First-principles data

DFT (r2SCAN) gives an O atom (bonded to 2 In and 1 Ga; 2.75 Å from the defect) at an O vacancy holding one H (charge -1; as H on metal; the missing O was bonded to 2 Ga and 1 Zn; nearest metals Ga at 1.6 Å, Zn at 1.7 Å, Ga at 2.1 Å, Ga at 3.1 Å and Zn at 3.5 Å) in a-InGaZnO<sub>4</sub> obtained at a quenching rate of 3 K ps⁻¹ (remark: not checked against measurements; a learned potential made the glass; it may ionize in a larger cell; metals trap two of the electrons, and in HSE06 such forms are almost never as stable as charge +1; without the cell's charged background, about 0.2 eV higher per unit of positive charge; with the core hole its sign may differ) an initial-state ΔBE(O 1s) vs. the O mean in the defect-free film of -0.60 eV and an initial-state O 1s core-level binding energy shift relative to the same atom in the defect-free structure of 0.04 eV. hybrid DFT (HSE06) gives Al on Si's site in alpha-quartz SiO2 (space group P3221) (charge 0, spin 1/2, about C1 symmetry, nucleus: Al with 4 O at 1.69 to 1.83 Å, part of the defect, 1.83 Å from the atom with the most spin) (remark: HSE06, which gave the structure, may spread the hole too far; the isotropic part lacks core polarization) a smallest-magnitude principal value of the ²⁷Al hyperfine tensor of -21.9 MHz, an intermediate-magnitude principal component of A(²⁷Al) of -23.9 MHz and a largest-magnitude principal value of the ²⁷Al hyperfine tensor of -24.4 MHz. RPBE//rev-vdW-DF2 predicts that O<sub>2</sub>* → 2 O* on Cp-precovered Ru(0001) (1.3 Cp/nm²) (1.59 nm² cell) (remark: any barrier to entering the layer is left out) has a saddle-point energy with respect to the gaseous reactant of -1.55 eV.